DFT results

[DD-r2SCANH] NaScAg2Cl6 (space group R3): computed band gap = 5.8 eV
[HSE06] TiPtSe2Te2 (space group Cm, No. 8): computed band gap = 0.0 eV
[r2SCAN0] ordered Ga0.875Al0.125S (space group P3m1, No. 156), -1% biaxial strain in the (0001) plane: computed band gap = 3.2 eV
[HSE06] Sn3Nb2SSe9 (space group P3m1, No. 156): computed band gap = 0.0 eV